DFT results

Q: What does GGA-PBEsol give for the (001) surface of FeSbSe (space group P21/c) (11.3 Å film)?
A: The highest spin moment of any atom is 1.450 μ_B.

Task: estimate the LDA result for a (100)-oriented surface of tetragonal ZrCoSi (space group P4/nmm) (16.7 Å thick film).
Answer: work function 4.13 eV

Q: What does MACE-MPA-0 (machine-learned potential) give for a neutral Pt interstitial in PtGaAl4 (space group Fddd) (24-atom cell, from the pure elements)?
A: The E_f is -0.81 eV.

Q: What does r²SCAN give for a (100)-oriented surface of tetragonal Ba2TaS2Se2 (space group I4/mmm) (9.5 Å thick film)?
A: The average nearest-neighbor distance is 2.678 Å, the film thickness t from the outermost nuclear positions is 7.773 Å and the separation of the closest pair of atoms is 2.281 Å.

Task: estimate the vdW-DF-cx result for a (10-11)-oriented surface of AlB2-type hafnium diboride (19.2 Å thick film) (remark: doubtful: it includes the strain energy of another functional's geometry).
Answer: γ_surf 3.44 J m-2

Task: estimate the r²SCAN+D3(BJ) result for the Pt_Ta defect (site 3 of 3) in hexagonal TaSe2 (tantalum diselenide) (space group P-6m2) (x_Pt = 6.25%) (remark: doubtful: the cells may differ in a second way, such as a distortion that only some of them made, so their differences needn't come from the stated change).
Answer: density of states within about 0.4 eV of the Fermi energy 0.496 states/eV per atom

Task: estimate the r²SCAN result for a (0001)-oriented surface of hexagonal MnFe3 (space group P63/mmc) (3.9 Å thick film).
Answer: density of states within about 0.2 eV of the Fermi energy 0.943 states/eV per atom, spin polarization near the Fermi level -66.53 % and highest spin moment of any atom 4.072 μ_B

Q: What does optPBE-vdW give for the He_i^{0} defect in cubic ScHfIrCo (space group F-43m) (relative to the pure elements, supercell of 32 atoms) (remark: doubtful: it includes the strain energy of another functional's geometry)?
A: The E_f is 3.95 eV.